Calculated properties

crystal & system & theory & remark & adsorption energy of the intact molecule, negative when bound [eV] \\
\hline
amorphous Al2O3 with 7.2 OH per nm² & MoCl5 adsorbed on a full inhibitor layer of trichloro(propyl)silane (bound by Si(nPr)Cl3 + H* → SiC3H7Cl2* + HCl; 2.7 per nm²), 1.11 nm² cell & HSE06-D3(BJ)//r²SCAN+rVV10 & not checked against measurements; one patch of a glass that a learned potential made; the slab has a lower form & -1.05 \\